Simulation summary

Within r2SCAN with semicore states, a Zn atom (bonded to 4 O at 1.86 to 2.13 Å) in a-GaZnO (Ga:Zn = 1:2) (no defects, quench #3) (remark: such values missed their lab check; a learned potential made the glass) is found to have a C_Q(⁶⁷Zn) of -32.0 MHz.
A Zn atom (bonded to 5 O; 3.29 Å from the defect) at an O vacancy with one H 2.2 Å away (charge -1; as H on metal; the missing O was bonded to 2 In and 1 Zn; the metals nearest to the vacant site are In at 1.6 Å, Zn at 1.7 Å, In at 2.4 Å, Ga at 3.3 Å and In at 3.5 Å) in amorphous In-Ga-Zn oxide (In:Ga:Zn = 3:1:1) was studied in LAK on r2SCAN geometries (remark: such values missed their lab check; a learned potential made the glass; it may ionize in a larger cell; metals trap two of the electrons, and in HSE06 such forms are almost never as stable as charge +1), where its C_Q(⁶⁷Zn) equals 19.1 MHz.